DFT results

| compound | theory | remark | bond dissociation enthalpy at 298 K [kJ mol⁻¹] |
|---|---|---|---|
| gas-phase reaction Zr(NH2)(NMe2)3 → Zr(NH2)(NMe2)2 + NMe2 | CCSD(T)//PBE0-D3(BJ) | not checked against measurements | 366.2 |